Simulation summary

According to DFT (r2SCAN), Ba$_{3}$In(BO$_{3}$)$_{3}$ in R$\bar{3}$ has a Wulff shape elongation of 1.21, an ECS flatness of 1, a largest {hkl} Wulff area fraction of 46 %, a weighted surface energy γ̄ (Wulff shape) of 0.86 J/m2, an energy of formation of a 5 nm nanocrystal of -2.737 eV atom⁻¹ and an equilibrium morphology sphericity of 0.915.

According to r²SCAN0, the point defect $\mathrm{V_{O}}^{0}$ in zircon (ZrSiO$_{4}$) (O-rich) has a ΔE$_{f}$ of 6.3 eV.

At the DFT (r2SCAN) level, MnCo$_{3}$Al$_{4}$ in I4/mmm (remark: the magnetic order is undecided) shows a largest site-resolved magnetic moment of 2.44 μ_B, a magnetization of 0.00 T, a magnitude of the spin polarisation of the Fermi-level density of states of 0.00 % and an energy of the lowest non-ferromagnetic order relative to the ferromagnetic state of -3 meV per magnetic atom.

At the r²SCAN+U level, a neutral O vacancy in K4Fe2O5 in P21/c (O-rich) shows a ΔE$_{f}$ of 3.8 eV.

According to DFT (r2SCAN), the point defect $\mathrm{B_{i}}$ in Mn$_{2}$Fe$_{7}$ in P$\bar{3}$m1 has a binding energy of a single interstitial B atom of -0.33 eV, a partial atomic volume of a single added B atom of 5.4 Å3 and a change in total magnetic moment of the cell on adding one B atom of -1.54 μ_B.

According to G0W0 with the Wannier-Mott model (from r²SCAN), Ag2ZnSiTe4 in I-4 (remark: with the binding by the Wannier-Mott model) has a calculated E$_{g}$^opt (G0W0+BSE) of 1.67 eV and a lowest zero-momentum exciton energy E$_{X}$ (G0W0/BSE) of 1.67 eV.

At the DFT (r2SCAN) level, Pd7InGe2 in I4/mmm shows a compression modulus of 158 GPa.

At the DFT (r2SCAN) level, the point defect $\mathrm{V_{Ga}}^{0}$ in Ga$_{27}$As$_{26}$N in P1 shows a change in net spin moment caused by a single vacancy of 0.00 μ_B.

According to r²SCAN+rVV10, Ni$_{3}$Cu$_{4}$Zn in C2/m (remark: the magnetic order is undecided) has a net spin moment of 0.1 μB per atom.

At the hybrid DFT (HSE06) level, Rb$_{2}$NiO$_{2}$ in I4/mmm shows a calculated direct band gap of 4.09 eV.

According to r²SCAN+rVV10, interstitial Ag in In2AsP in P-4m2 has a partial atomic volume of a single added Ag atom of 22.0 Å3 and a change in total magnetic moment of the cell on adding one Ag atom of 0.00 μ_B.

At the DFT (r2SCAN) level, Li$_{3}$Pu$_{2}$Rh$_{4}$ in P$\bar{3}$m1 shows a largest site-resolved magnetic moment of 4.33 μ_B, a magnetization of 0.73 T, a magnitude of the spin polarisation of the Fermi-level density of states of 93 % and an energy of the lowest non-ferromagnetic order relative to the ferromagnetic state of 13 meV per magnetic atom.